BaO5SrY2 (Cm); r2SCAN; elastic Debye temperature θ_D: 387.6 K
Pt2Si2Zr (P4/nmm), neutral native Zr interstitial (Zr_i), 40-atom cell, from the pure elements; r2SCAN-L (remark: doubtful: it includes the strain energy of another functional's geometry); defect formation energy: 3.91 eV